r2SCAN+rVV10 gives triclinic C16H14N4O5 [P-1, triclinic] a splitting of the top two valence bands of 0.02 eV.